Computed values

Q: What does DFT-r2SCAN give for BaCaMg2Ag4 (R-3m)?
A: The unscreened plasma energy of free electrons is 5.08 eV, the least unscreened plasma energy over polarisations is 3.06 eV, the lowest plasmon is 8.08 eV, the plasmonic quality −ε1/ε2 at 633 nm is 1.6, the sunlight absorbed by an opaque piece is 25 % and the daylight through a 10 nm film is 49 %.

Q: What does DFT-r2SCAN give for LaMg11Cu (C2/m)?
A: The unscreened plasma energy of free electrons is 3.96 eV, the least unscreened plasma energy over polarisations is 3.24 eV, the lowest plasmon is 10.90 eV, the plasmonic quality −ε1/ε2 at 633 nm is 1.2, the sunlight absorbed by an opaque piece is 25 % and the daylight through a 10 nm film is 23 %.

Q: What does DFT-r2SCAN give for monoclinic NiPd2Sb4 (C2/m)?
A: The unscreened plasma energy of free electrons is 5.61 eV, the least unscreened plasma energy over polarisations is 4.56 eV, the lowest plasmon is 16.30 eV, the plasmonic quality −ε1/ε2 at 633 nm is 0.36, the sunlight absorbed by an opaque piece is 31 % and the daylight through a 10 nm film is 19 %.

Task: estimate the DFT-r2SCAN result for HfNb2Mo8 (C2/m).
Answer: unscreened plasma energy of free electrons 6.31 eV, least unscreened plasma energy over polarisations 5.55 eV, lowest plasmon 11.01 eV, plasmonic quality −ε1/ε2 at 633 nm 0.07, sunlight absorbed by an opaque piece 33 % and daylight through a 10 nm film 15 %

Q: What does DFT-r2SCAN give for Sc4RuRh2Sn (R-3m)?
A: The unscreened plasma energy of free electrons is 4.11 eV, the least unscreened plasma energy over polarisations is 3.85 eV, the lowest plasmon is 13.16 eV, the sunlight absorbed by an opaque piece is 43 %, the daylight through a 10 nm film is 40 % and the width of hyperbolic range is 0.00 eV.

Task: estimate the DFT-r2SCAN result for hexagonal HoPtAs (P63/mmc).
Answer: unscreened plasma energy of free electrons 3.10 eV, least unscreened plasma energy over polarisations 2.72 eV, lowest plasmon 14.93 eV, sunlight absorbed by an opaque piece 52 %, daylight through a 10 nm film 33 % and width of hyperbolic range 0.01 eV

Task: estimate the DFT-r2SCAN result for Zr2C (Pnma).
Answer: unscreened plasma energy of free electrons 3.01 eV, least unscreened plasma energy over polarisations 2.66 eV, lowest plasmon 16.32 eV, sunlight absorbed by an opaque piece 51 %, daylight through a 10 nm film 39 % and width of hyperbolic range 0.00 eV

Q: What does DFT-r2SCAN give for orthorhombic Fe3Co (Cmmm)?
A: The unscreened plasma energy of free electrons is 6.35 eV, the least unscreened plasma energy over polarisations is 6.26 eV, the lowest plasmon is 7.05 eV, the plasmonic quality −ε1/ε2 at 633 nm is 0.05, the sunlight absorbed by an opaque piece is 38 % and the daylight through a 10 nm film is 23 %.

Q: What does DFT-r2SCAN give for monoclinic Pd5Pt5Cu2 (C2/m)?
A: The unscreened plasma energy of free electrons is 4.73 eV, the least unscreened plasma energy over polarisations is 3.92 eV, the plasmonic quality −ε1/ε2 at 633 nm is 0.95, the sunlight absorbed by an opaque piece is 24 %, the daylight through a 10 nm film is 21 % and the width of hyperbolic range is 0.00 eV.

Task: estimate the DFT-r2SCAN result for orthorhombic WRhIr4 (Cmmm).
Answer: unscreened plasma energy of free electrons 5.94 eV, least unscreened plasma energy over polarisations 4.73 eV, lowest plasmon 13.89 eV, plasmonic quality −ε1/ε2 at 633 nm 0.18, sunlight absorbed by an opaque piece 29 % and daylight through a 10 nm film 8 %

Q: What does DFT-r2SCAN give for cubic TaMoZn4 (F-43m)?
A: The unscreened plasma energy of free electrons is 3.46 eV, the lowest plasmon is 17.08 eV, the sunlight absorbed by an opaque piece is 46 %, the daylight through a 10 nm film is 19 % and the mean interband ε2 from 800 to 2500 nm is 29.

Q: What does DFT-r2SCAN give for Fe3Ru (P4/mmm)?
A: The unscreened plasma energy of free electrons is 4.72 eV, the least unscreened plasma energy over polarisations is 4.33 eV, the lowest plasmon is 14.70 eV, the sunlight absorbed by an opaque piece is 38 %, the daylight through a 10 nm film is 18 % and the width of hyperbolic range is 0.00 eV.

Task: estimate the DFT-r2SCAN result for rhombohedral Ca2Rh3Al (R-3m).
Answer: unscreened plasma energy of free electrons 3.89 eV, least unscreened plasma energy over polarisations 3.72 eV, lowest plasmon 8.90 eV, plasmonic quality −ε1/ε2 at 633 nm 0.28, sunlight absorbed by an opaque piece 38 % and daylight through a 10 nm film 25 %

Task: estimate the DFT-r2SCAN result for rhombohedral YCu9Ag2 (R-3m).
Answer: unscreened plasma energy of free electrons 4.84 eV, least unscreened plasma energy over polarisations 4.38 eV, lowest plasmon 7.57 eV, plasmonic quality −ε1/ε2 at 633 nm 0.92, sunlight absorbed by an opaque piece 28 % and daylight through a 10 nm film 31 %

Task: estimate the DFT-r2SCAN result for orthorhombic BaCuSn4 (Cmcm).
Answer: unscreened plasma energy of free electrons 4.71 eV, least unscreened plasma energy over polarisations 4.51 eV, lowest plasmon 12.07 eV, plasmonic quality −ε1/ε2 at 633 nm 0.75, sunlight absorbed by an opaque piece 27 % and daylight through a 10 nm film 22 %

Q: What does r2SCAN+rVV10 give for orthorhombic La3PtSe2 (Immm)?
A: The unscreened plasma energy of free electrons is 2.75 eV, the least unscreened plasma energy over polarisations is 2.24 eV, the lowest plasmon is 11.38 eV, the sunlight absorbed by an opaque piece is 64 %, the daylight through a 10 nm film is 68 % and the width of hyperbolic range is 0.00 eV.

Q: What does DFT-r2SCAN give for orthorhombic NiPS (Pmn21)?
A: The unscreened plasma energy of free electrons is 3.44 eV, the least unscreened plasma energy over polarisations is 3.19 eV, the lowest plasmon is 22.14 eV, the sunlight absorbed by an opaque piece is 52 %, the daylight through a 10 nm film is 33 % and the width of hyperbolic range is 0.00 eV.

Task: estimate the DFT-r2SCAN result for orthorhombic V6MoRh (Cmmm).
Answer: unscreened plasma energy of free electrons 5.15 eV, least unscreened plasma energy over polarisations 4.91 eV, lowest plasmon 10.66 eV, plasmonic quality −ε1/ε2 at 633 nm 0.15, sunlight absorbed by an opaque piece 33 % and daylight through a 10 nm film 16 %

Q: What does DFT-r2SCAN give for cubic Sc6Zn23Si (Fm-3m)?
A: The unscreened plasma energy of free electrons is 3.25 eV, the lowest plasmon is 13.30 eV, the plasmonic quality −ε1/ε2 at 633 nm is 0.18, the sunlight absorbed by an opaque piece is 37 %, the daylight through a 10 nm film is 24 % and the mean interband ε2 from 800 to 2500 nm is 54.

Task: estimate the DFT-r2SCAN result for ScRh3Zn2 (P-3m1).
Answer: unscreened plasma energy of free electrons 4.45 eV, least unscreened plasma energy over polarisations 3.91 eV, lowest plasmon 12.44 eV, plasmonic quality −ε1/ε2 at 633 nm 0.17, sunlight absorbed by an opaque piece 41 % and daylight through a 10 nm film 29 %

Task: estimate the DFT-r2SCAN result for orthorhombic YHfPt (Pnma).
Answer: unscreened plasma energy of free electrons 2.48 eV, least unscreened plasma energy over polarisations 2.39 eV, lowest plasmon 13.66 eV, sunlight absorbed by an opaque piece 51 %, daylight through a 10 nm film 32 % and width of hyperbolic range 0.00 eV

Task: estimate the r2SCAN+rVV10 result for Sr3Au4Sb2 (C2/m).
Answer: unscreened plasma energy of free electrons 3.30 eV, least unscreened plasma energy over polarisations 0.63 eV, lowest plasmon 11.28 eV, sunlight absorbed by an opaque piece 53 %, daylight through a 10 nm film 23 % and width of hyperbolic range 0.51 eV

Task: estimate the DFT-r2SCAN result for BaSrAuGeSi2 (Fmmm).
Answer: unscreened plasma energy of free electrons 1.62 eV, least unscreened plasma energy over polarisations 1.24 eV, lowest plasmon 12.02 eV, sunlight absorbed by an opaque piece 57 %, daylight through a 10 nm film 29 % and width of hyperbolic range 0.00 eV

Q: What does DFT-r2SCAN give for L12 Ni3Sn?
A: The unscreened plasma energy of free electrons is 1.82 eV, the lowest plasmon is 16.66 eV, the plasmonic quality −ε1/ε2 at 633 nm is 0.78, the sunlight absorbed by an opaque piece is 33 %, the daylight through a 10 nm film is 29 % and the mean interband ε2 from 800 to 2500 nm is 71.